First-principles data

tetragonal Cs$_{2}$TiBrICl$_{4}$ (space group I4mm) by B3LYP => calculated bandgap 2.53 eV